DFT results

HfSn2SiO8 [Immm] was studied in hybrid DFT (HSE06) (remark: doubtful: it includes the strain energy of another functional's geometry), where its mixing energy relative to Sn3SiO8 and Hf3SiO8 in the Immm structure equals 12.03 meV per atom.